{"compound": "Bi2KCsO6", "space_group": "Fm-3m, cubic", "method": "PBE+D3(BJ)", "formation energy [eV per atom]": -1.03}
{"compound": "Sn2Ir", "space_group": "Fm-3m, cubic", "method": "PET-OMAD-S (machine-learned potential)", "formation energy [eV per atom]": -0.31}
{"compound": "Ge2SiN4", "space_group": "Pm, monoclinic", "method": "DFT-PBEsol", "formation energy [eV per atom]": -0.54}
{"compound": "YBi3O4Cl4", "system": "sheet", "method": "DFT-PBE", "remark": "doubtful: it includes the strain energy of another functional's geometry", "formation energy [eV per atom]": -1.68}
{"compound": "WNbSe4", "space_group": "Pmn21, orthorhombic", "method": "PBE+D3(BJ)", "formation energy [eV per atom]": -0.60}
{"compound": "W2MoSi6", "space_group": "C222", "method": "PET-OMAD-S+D3(BJ) (machine-learned potential)", "formation energy [eV per atom]": -0.57}
{"compound": "PtSnS4", "space_group": "P2/m, monoclinic", "method": "PET-OMat-S+D3(BJ) (machine-learned potential)", "formation energy [eV per atom]": -0.53}
{"compound": "Al2Ga2SbAs3", "space_group": "Fmm2, orthorhombic", "method": "PET-MAD-S 1.6 (machine-learned potential)", "formation energy [eV per atom]": -0.44}